DFT results

trigonal U$_{2}$NpO$_{6}$ (P-3m1) was studied in r²SCAN+U, where its calculated min. direct gap equals 0.53 eV and its calculated E$_{g}$^SOC equals 0.60 eV.

SrLu2Se4 (Pnma) was studied in HSE06 hybrid DFT, where its calculated min. direct gap equals 2.17 eV and its calculated E$_{g}$^SOC equals 2.09 eV.

Within HSE06 hybrid DFT, Tl3Bi2TiTe6 (C2/m) is found to have a calculated min. direct gap of 1.12 eV.

Within HSE06 hybrid DFT, monoclinic strontium tetrafluoroberyllate (P2$_{1}$/c) is found to have a calculated min. direct gap of 9.99 eV and a calculated E$_{g}$^SOC of 9.99 eV.

Within HSE06 hybrid DFT, KPu4S8 (C2/m) is found to have a calculated min. direct gap of 0.23 eV.

Within HSE06 hybrid DFT, monoclinic NiS$_{3}$O$_{9}$ (Cc) is found to have a calculated min. direct gap of 3.66 eV.

monoclinic NaPr$_{2}$(SO$_{4}$)$_{2}$F$_{3}$ (C2/c) was studied in HSE06 hybrid DFT (remark: 4f levels left out), where its calculated min. direct gap equals 8.24 eV.

tetragonal Hf$_{2}$RuPdBi$_{2}$ (I-42d) was studied in HSE06 hybrid DFT, where its calculated min. direct gap equals 0.55 eV, its calculated E$_{g}$^SOC equals 0.57 eV and its calculated spin-orbit-corrected direct band-gap energy equals 0.57 eV.